DFT results

Formula & Case & Method & Remark & Result \\
\hline
gas-phase TS for protolytic formation of Ru(OH)$_{2}$F$_{3}$ from Ru(OH)F$_{4}$ and H$_{2}$O with release of HF & S = 1/2 pathway & ωB97X-D3(BJ) & spin-contaminated & d(Ru–F) of the breaking bond 2.10 Å; Ru-F Mayer bond order (breaking bond) 0.45; d(H–O) of the breaking bond 1.29 Å; H-O Mayer bond order (breaking bond) 0.38; Ru-O distance (forming bond) 1.96 Å; BO_Mayer(Ru–O) of the forming bond 0.77 \\
post-reaction complex of the ligand exchange RuOF$_{4}$ + AlI$_{3}$ → RuOF$_{3}$I + AlFI$_{2}$ in the gas phase & in the singlet electronic state & ωB97X-D3(BJ) & - & length of the Ru–F bond that is cleaved in the reaction 2.26 Å; Mayer bond order of the reaction's scissile Ru–F bond 0.31; length of the Al–I bond that is cleaved in the reaction 4.80 Å; Mayer bond order of the reaction's scissile Al–I bond 0.00; Ru–I distance (bond formed in the reaction) 2.51 Å; Mayer bond order (MBO) of the Ru–I bond created during the reaction 1.27 \\
gas-phase reaction of RuOF₄ with (CH₃)₂NNH₂ giving RuO(CH₃N(CH₃)NH)F₃ and HF & - & ωB97X-D3(BJ) & - & r(Ru–F) of the reacting bond in the first reactant 1.83 Å; Mayer bond order of the reacting Ru-F bond in the first reactant 0.83; net charge on the Ru atom in reactant 1 by Hirshfeld partitioning 1.00 e; length of the reacting H–N bond in the second reactant 1.01 Å; Mayer bond order of the reacting H-N bond in the second reactant 0.99 \\
gas-phase transition state for the protolysis RuOF$_{4}$ + (CH$_{3}$)$_{3}$CNH$_{2}$ → RuO((CH$_{3}$)$_{3}$CNH)F$_{3}$ + HF & singlet reaction channel & ωB97X-D3(BJ) & - & d(Ru–F) of the breaking bond 2.24 Å; Ru-F Mayer bond order (breaking bond) 0.41; d(H–N) of the breaking bond 1.29 Å; H-N Mayer bond order (breaking bond) 0.41; Ru-N distance (forming bond) 2.00 Å; BO_Mayer(Ru–N) of the forming bond 0.83 \\
encounter complex in the gas-phase protolytic reaction of RuO(NH$_{2}$)F$_{3}$ with NH$_{3}$ yielding RuO(NH$_{2}$)$_{2}$F$_{2}$ and HF & in the singlet electronic state & ωB97X-D3(BJ) & - & length of the Ru–F bond that is cleaved in the reaction 1.90 Å; Mayer bond order of the reaction's scissile Ru–F bond 0.73; length of the H–N bond that is cleaved in the reaction 1.02 Å; Mayer bond order of the reaction's scissile H–N bond 0.97; Ru–N distance (bond formed in the reaction) 2.21 Å; Mayer bond order (MBO) of the Ru–N bond created during the reaction 0.46 \\